First-principles data

With PET-OMat-S+D3(BJ) (machine-learned potential), we obtain for a 2D slab of ZrSnS4 [C2/c, No. 15] (1L) a cleavage energy of 0.36 J/m2.
With SCAN0, we obtain for La substituting for Ba in Ba2OsInO6 [Fm-3m] (1 in 8) (remark: not the ground state) a theoretical gap between filled and empty levels of 1.293 eV, a net spin moment of the cell of 11 μB and a largest spin moment on one atom of 2.215 μB.
Calculations on the point defect Sc_V× in ScV4Al8 [I4/mmm, No. 139] (cell size N_atoms = 26) with WC (remark: doubtful) yield a density of states within about 0.4 eV of the Fermi level of 0.740 states/eV per atom, a spin polarisation near the Fermi level of -3.29 %, a net spin moment of the cell of 2.005 μB and a largest spin moment on one atom of 1.091 μB.
With r²SCAN+SOC, we obtain for the point defect V_Sn× (site 1 of 2) in Nb12PtSn3 [Pmmm, No. 47] (32-atom supercell, referenced to the pure elements) a defect formation energy of 4.68 eV.
Calculations on the (001) facet of LaIr4Ge6 [I-42m, No. 121] (d_slab = 13.4 Å) with r²SCAN yield a density of states within about 0.2 eV of the Fermi level of 0.471 states/eV per atom.
With r²SCAN, we obtain for NiAuTe4 [P2/m, No. 10] a theoretical band gap of 0.00 eV.
With r²SCAN+D3(BJ), we obtain for the point defect Te_Se in Hf2SnS5Se [P3m1, No. 156] (1/4 substitution) a lattice constant a of 3.662 Å, a lattice constant c of 17.97 Å, a mean distance from the doped site to its 3 nearest neighbours of 2.859 Å and a change in volume per atom of 1.236 %.
Calculations on the (010) facet of Ag2GeTe3 [Cc, No. 9] (d_slab = 20.0 Å) with mBEEF (remark: doubtful: it includes the strain energy of another functional's geometry) yield a surface energy of 0.28 J/m2.
Calculations on Y3PtIn5 [P-62m, No. 189] with PET-OMat-S (machine-learned potential) yield a shear modulus (Hill average) of 39.12 GPa, a Young's modulus (Hill average) of 98.42 GPa, an elastic constant C11 of 109.6 GPa, an elastic constant C12 of 42.32 GPa, an elastic constant C13 of 50.27 GPa and an elastic constant C33 of 105.1 GPa.
Calculations on ordered PtSe0.25S0.75 [Pm-3m, No. 221] with PBEsol yield a density of states within about 0.4 eV of the Fermi level of 0.479 states/eV per atom, a shear modulus (Hill average) of 34.87 GPa, a Young's modulus (Hill average) of 97.95 GPa, a highest zone-centre vibration of the computed cell of 251.1 cm⁻¹, a Poisson's ratio (Hill average) of 0.404 and a longitudinal speed of sound in a polycrystal of 4.188 km/s.
With HISS, we obtain for the point defect Ag_Pt in PtCu6 [R-3m, No. 166] (1/4 substitution) a density of states within about 0.4 eV of the Fermi level of 0.207 states/eV per atom.
With r²SCAN, we obtain for Pt substituting for Au (site 3 of 3) in Sc3NiAu2 [P-3m1] (8.33% Pt) a density of states within about 0.4 eV of the Fermi level of 0.675 states/eV per atom.